Simulation summary

H2* → 2 H* on Cl-precovered Ru(0001) (6.9 Cl/nm²), 1.02 nm² cell | optB88-vdW//rev-vdW-DF2 (remark: the same calculation in rev-vdW-DF2 missed its lab check on clean surfaces' barriers; any barrier to entering the layer is left out) | apparent activation barrier, referenced to the gas-phase reactant: 0.18 eV
decomposition of surface-bound CH3OH to surface-bound CH3O and H on Mo(110) with 10.7 coadsorbed O atoms per nm², 1.12 nm² cell | RPBE//rev-vdW-DF2 (remark: the layer has a lower arrangement that the search missed; any barrier to entering the layer is left out) | apparent activation barrier, referenced to the gas-phase reactant: 0.55 eV
the reaction NH3* → NH2* + H* on Ir(111) precovered with 1.2 (Cp) per nm², 1.61 nm² cell | r²SCAN+rVV10//rev-vdW-DF2 (remark: the same calculation in rev-vdW-DF2 missed its lab check on clean surfaces' barriers; any barrier to entering the layer is left out) | apparent activation barrier, referenced to the gas-phase reactant: 0.13 eV
reaction Rh(MeCp)(chd)* → Rh(cyclo[C(CH2)CHCHCHCH])(chd)* + H* on Rh(111) precovered with 1.3 (MeCp) per nm², 1.57 nm² cell, chd: 1,3-cyclohexadiene | optB88-vdW//rev-vdW-DF2 (remark: the same calculation in rev-vdW-DF2 missed its lab check on clean surfaces' barriers; any barrier to entering the layer is left out) | apparent activation barrier, referenced to the gas-phase reactant: -0.58 eV